Simulation summary

| formula | symmetry | method | formation energy per atom [eV per atom] |
|---|---|---|---|
| O₆Os₂Sr | P-31m | DFT (PBEsol) | -1.52 |
| Cu₁₀InRh | Cm | PET-OMAD-S (machine-learned potential) | 0.01 |